{"formula": "Cu", "sg": "Fm-3m", "case": "ordered alloy with As on 1 of 16 Cu sites, neutral Cu15As cell of symmetry Im-3m, in tension along [110], other stresses relaxed", "xc": "r²SCAN", "lateral strain normal to both the tensile axis and [001] at 1% elongation [%]": 0.1, "lateral strain normal to both the tensile axis and [001] at 2.5% elongation [%]": 0.4, "lateral strain normal to both the tensile axis and [001] at 5% elongation [%]": 0.8, "lateral strain normal to both the tensile axis and [001] at 6.2% elongation [%]": 1.1, "lateral strain normal to both the tensile axis and [001] at 7.5% elongation [%]": 1.5, "lateral strain normal to both the tensile axis and [001] at 8.8% elongation [%]": 1.8}
{"formula": "tetragonal TiAl3 (titanium trialuminide)", "sg": "I4/mmm", "case": "D022 structure, in tension along [100], other stresses relaxed", "xc": "r²SCAN", "lateral strain normal to both the tensile axis and [010] at 1% elongation [%]": -0.1, "lateral strain normal to both the tensile axis and [010] at 2.5% elongation [%]": -0.2, "lateral strain normal to both the tensile axis and [010] at 5% elongation [%]": -0.4, "lateral strain normal to both the tensile axis and [010] at 7.5% elongation [%]": -0.3, "lateral strain normal to both the tensile axis and [010] at 10% elongation [%]": -0.2, "lateral strain normal to both the tensile axis and [010] at 12.5% elongation [%]": 0.5}
{"formula": "TiN (titanium(III) nitride)", "sg": "Fm-3m", "case": "ordered alloy formed by replacing 1 out of every 8 N atoms with F, neutral Ti8N7F cell of symmetry Fm-3m, in tension along [100], other stresses relaxed", "xc": "r²SCAN", "transverse strain ε_[010] under an applied tensile strain of 15% [%]": -2.5, "transverse strain ε_[010] under an applied tensile strain of 17.5% [%]": -2.9}
{"formula": "cubic Ni3Si (trinickel silicide)", "sg": "Pm-3m", "case": "L12 structure, in tension along [111], other stresses relaxed", "xc": "r²SCAN", "remark": "past the first instability in r2SCAN", "transverse strain ε_[1-10] under an applied tensile strain of 10% [%]": -1.8, "transverse strain ε_[1-10] under an applied tensile strain of 12.5% [%]": -2.1, "transverse strain ε_[1-10] under an applied tensile strain of 15% [%]": -2.4, "transverse strain ε_[1-10] under an applied tensile strain of 17.5% [%]": -2.7, "transverse strain ε_[1-10] under an applied tensile strain of 20% [%]": -2.9, "transverse strain ε_[1-10] under an applied tensile strain of 22.5% [%]": -3.1}
{"formula": "cubic Rh (metallic rhodium)", "sg": "Fm-3m", "case": "in compression along [110], other stresses relaxed", "xc": "r²SCAN", "remark": "past the first instability in r2SCAN", "transverse strain ε⊥ orthogonal to [001] and the load under an applied compressive strain of 19% [%]": 2.2, "transverse strain ε⊥ orthogonal to [001] and the load under an applied compressive strain of 20% [%]": 2.7, "transverse strain ε⊥ orthogonal to [001] and the load under an applied compressive strain of 22% [%]": 3.6}
{"formula": "Mo3Si", "sg": "Pm-3n", "case": "Cr3Si-type structure, in tension along [110], other stresses relaxed", "xc": "r²SCAN", "transverse strain ε_[001] under an applied tensile strain of 15% [%]": -2.7, "transverse strain ε_[001] under an applied tensile strain of 17.5% [%]": -3.2}
{"formula": "tetragonal SiO2 (silicon(IV) oxide)", "sg": "P42/mnm", "case": "rutile-type structure, in tension along [100], other stresses relaxed", "xc": "r²SCAN", "remark": "past the first instability in r2SCAN", "transverse strain ε_[010] under an applied tensile strain of 12.5% [%]": -2.5, "transverse strain ε_[010] under an applied tensile strain of 15% [%]": -2.4, "transverse strain ε_[010] under an applied tensile strain of 17.5% [%]": -2.3, "transverse strain ε_[010] under an applied tensile strain of 20% [%]": -2.0, "transverse strain ε_[010] under an applied tensile strain of 22.5% [%]": -1.7, "transverse strain ε_[010] under an applied tensile strain of 25% [%]": -1.3}
{"formula": "SnO2", "sg": "P42/mnm", "case": "rutile-type structure, in tension along [100], other stresses relaxed", "xc": "r²SCAN", "remark": "past the first instability in r2SCAN", "transverse strain ε_[010] under an applied tensile strain of 25% [%]": -11.0, "transverse strain ε_[010] under an applied tensile strain of 27.5% [%]": -11.6, "transverse strain ε_[010] under an applied tensile strain of 30% [%]": -12.1, "transverse strain ε_[010] under an applied tensile strain of 32.5% [%]": -12.5, "transverse strain ε_[010] under an applied tensile strain of 35% [%]": -12.8}
{"formula": "cubic CoAl (cobalt monoaluminide)", "sg": "Pm-3m", "case": "in tension along [100], other stresses relaxed", "xc": "r²SCAN", "remark": "run without spin, though a magnetic state lies lower at the highest stress; past the first instability in r2SCAN", "transverse strain ε_[010] under an applied tensile strain of 57.5% [%]": -11.0, "transverse strain ε_[010] under an applied tensile strain of 60% [%]": -11.1, "transverse strain ε_[010] under an applied tensile strain of 62.5% [%]": -11.3, "transverse strain ε_[010] under an applied tensile strain of 65% [%]": -11.5, "transverse strain ε_[010] under an applied tensile strain of 67.5% [%]": -11.5, "transverse strain ε_[010] under an applied tensile strain of 70% [%]": -11.7}
{"formula": "W (wolfram)", "sg": "Im-3m", "case": "ordered alloy formed by replacing 1 out of every 16 W atoms with Mo, neutral W15Mo cell of symmetry Pm-3m, in tension along [100], other stresses relaxed", "xc": "r²SCAN", "lateral strain normal to both the tensile axis and [010] at 1% elongation [%]": -0.3, "lateral strain normal to both the tensile axis and [010] at 2.5% elongation [%]": -0.7, "lateral strain normal to both the tensile axis and [010] at 5% elongation [%]": -1.3, "lateral strain normal to both the tensile axis and [010] at 7.5% elongation [%]": -2.0, "lateral strain normal to both the tensile axis and [010] at 10% elongation [%]": -2.7, "lateral strain normal to both the tensile axis and [010] at 12.5% elongation [%]": -3.5}
{"formula": "tetragonal NbAl3 (niobium trialuminide)", "sg": "I4/mmm", "case": "D022 structure, under a constant hydrostatic tension of 2 GPa, in tension along [100], other stresses relaxed, stress and strain counted from the hydrostatic state", "xc": "r²SCAN", "transverse strain ε_[010] under an applied tensile strain of 1% [%]": -0.3, "transverse strain ε_[010] under an applied tensile strain of 2.5% [%]": -0.8, "transverse strain ε_[010] under an applied tensile strain of 5% [%]": -1.6, "transverse strain ε_[010] under an applied tensile strain of 7.5% [%]": -2.3, "transverse strain ε_[010] under an applied tensile strain of 10% [%]": -3.1, "transverse strain ε_[010] under an applied tensile strain of 12.5% [%]": -3.9}
{"formula": "Ru (elemental ruthenium)", "sg": "P63/mmc", "case": "ordered alloy formed by replacing 1 out of every 16 Ru atoms with Sb, neutral Ru15Sb cell of symmetry P-6m2, in tension along [0001], other stresses relaxed", "xc": "r²SCAN", "remark": "run without spin, though a magnetic state lies lower at the highest stress", "lateral strain normal to both the tensile axis and [2-1-10] at 10.9% elongation [%]": -2.0, "lateral strain normal to both the tensile axis and [2-1-10] at 12.5% elongation [%]": -2.3}
{"formula": "cubic Ni (nickel)", "sg": "Fm-3m", "case": "in tension along [100], other stresses relaxed", "xc": "GGA-PBEsol", "lateral strain normal to both the tensile axis and [010] at 1% elongation [%]": -0.4, "lateral strain normal to both the tensile axis and [010] at 2.5% elongation [%]": -0.9, "lateral strain normal to both the tensile axis and [010] at 5% elongation [%]": -1.6, "lateral strain normal to both the tensile axis and [010] at 7.5% elongation [%]": -2.2, "lateral strain normal to both the tensile axis and [010] at 10% elongation [%]": -2.8, "lateral strain normal to both the tensile axis and [010] at 12.5% elongation [%]": -3.3}
{"formula": "BaZrO3", "sg": "Pm-3m", "case": "cubic perovskite structure, in tension along [100], other stresses relaxed", "xc": "r²SCAN", "lateral strain normal to both the tensile axis and [010] at 1% elongation [%]": -0.2, "lateral strain normal to both the tensile axis and [010] at 2.5% elongation [%]": -0.5}
{"formula": "tetragonal TaAl3 (tantalum trialuminide)", "sg": "I4/mmm", "case": "D022 structure, under a constant hydrostatic pressure of 8 GPa, in tension along [100], other stresses relaxed, stress and strain counted from the hydrostatic state", "xc": "r²SCAN", "remark": "past the first instability in r2SCAN", "lateral strain normal to both the tensile axis and [010] at 13.8% elongation [%]": -0.1, "lateral strain normal to both the tensile axis and [010] at 14.5% elongation [%]": 0.1, "lateral strain normal to both the tensile axis and [010] at 15% elongation [%]": 0.3, "lateral strain normal to both the tensile axis and [010] at 15.3% elongation [%]": 0.5, "lateral strain normal to both the tensile axis and [010] at 15.6% elongation [%]": 0.7, "lateral strain normal to both the tensile axis and [010] at 16.2% elongation [%]": 6.2}
{"formula": "rhombohedral GeTe (germanium(II) telluride)", "sg": "R3m", "case": "polar rhombohedral structure, in compression along [0001], other stresses relaxed", "xc": "r²SCAN", "transverse strain ε⊥ orthogonal to [2-1-10] and the load under an applied compressive strain of 0.8% [%]": 0.1, "transverse strain ε⊥ orthogonal to [2-1-10] and the load under an applied compressive strain of 2% [%]": 0.3, "transverse strain ε⊥ orthogonal to [2-1-10] and the load under an applied compressive strain of 4% [%]": 0.7, "transverse strain ε⊥ orthogonal to [2-1-10] and the load under an applied compressive strain of 6% [%]": 1.1}
{"formula": "Ti2AlN", "sg": "P63/mmc", "case": "MAX-phase structure, in tension along [0001], other stresses relaxed", "xc": "r²SCAN", "transverse strain ε_[2-1-10] under an applied tensile strain of 1% [%]": -0.2, "transverse strain ε_[2-1-10] under an applied tensile strain of 2.5% [%]": -0.5, "transverse strain ε_[2-1-10] under an applied tensile strain of 5% [%]": -0.9, "transverse strain ε_[2-1-10] under an applied tensile strain of 7.5% [%]": -1.2, "transverse strain ε_[2-1-10] under an applied tensile strain of 10% [%]": -1.5, "transverse strain ε_[2-1-10] under an applied tensile strain of 12.5% [%]": -1.7}
{"formula": "hexagonal WC (tungsten monocarbide)", "sg": "P-6m2", "case": "WC-type structure, under a constant hydrostatic pressure of 4 GPa, in tension along [2-1-10], other stresses relaxed, stress and strain counted from the hydrostatic state", "xc": "r²SCAN", "transverse strain ε_[0001] under an applied tensile strain of 30% [%]": -3.3}
{"formula": "cubic BaSnO3 (barium metastannate)", "sg": "Pm-3m", "case": "cubic perovskite structure, in tension along [111], other stresses relaxed", "xc": "r²SCAN", "lateral strain normal to both the tensile axis and [1-10] at 1% elongation [%]": -0.2, "lateral strain normal to both the tensile axis and [1-10] at 2.5% elongation [%]": -0.6, "lateral strain normal to both the tensile axis and [1-10] at 5% elongation [%]": -1.1, "lateral strain normal to both the tensile axis and [1-10] at 7.5% elongation [%]": -1.5, "lateral strain normal to both the tensile axis and [1-10] at 10% elongation [%]": -1.9}
{"formula": "cubic AlN (aluminium nitride)", "sg": "F-43m", "case": "in tension along [100], other stresses relaxed", "xc": "r²SCAN", "remark": "past the first instability in r2SCAN", "transverse strain ε_[010] under an applied tensile strain of 22.5% [%]": -4.3, "transverse strain ε_[010] under an applied tensile strain of 25% [%]": -4.4, "transverse strain ε_[010] under an applied tensile strain of 27.5% [%]": -4.5, "transverse strain ε_[010] under an applied tensile strain of 30% [%]": -4.5, "transverse strain ε_[010] under an applied tensile strain of 32.5% [%]": -4.4, "transverse strain ε_[010] under an applied tensile strain of 35% [%]": -4.3}
{"formula": "cubic ZrN (zirconium(III) nitride)", "sg": "Fm-3m", "case": "under a constant hydrostatic tension of 2 GPa, in tension along [100], other stresses relaxed, stress and strain counted from the hydrostatic state", "xc": "r²SCAN", "remark": "past the first instability in r2SCAN", "lateral strain normal to both the tensile axis and [010] at 10% elongation [%]": -1.4, "lateral strain normal to both the tensile axis and [010] at 12.5% elongation [%]": -1.8, "lateral strain normal to both the tensile axis and [010] at 15% elongation [%]": -2.1}